Rb3KAg2P2 (Pm), neutral K-on-Rb antisite (site 1 of 3), 32-atom cell, chemical potentials of the pure elements by BLYP (remark: doubtful: it includes the strain energy of another functional's geometry) => formation enthalpy -0.2 eV
chalcopyrite CuGaTe2, Ru dopant on a Cu site, 1 out of 10 by HSEsol => theoretical largest gap near E_F 1.205 eV, theoretical HOMO-LUMO energy gap ΔE_HL 1.205 eV, M_tot per cell 3 μB, largest local magnetic moment (spin contribution) 1.921 μB [experimental value: undoped CuGaTe2 (chalcopyrite, I-42d): band gap = 1.24 eV]